Calculated properties

At the GGA-PBEsol level, a Fe_i center in zinc oxide (defect charge +2, spin magnetic moment 4 μ_B) (remark: sensitive to a small gap between the defect's levels) shows an on-site force constant of Fe along the softest direction of 7.5 eV/Å², an intermediate principal value of the onsite force-constant tensor Φ_ii of the iron atom of 8.3 eV/Å² and an on-site spring constant k_max of iron in the direction of greatest stiffness of 17.6 eV/Å².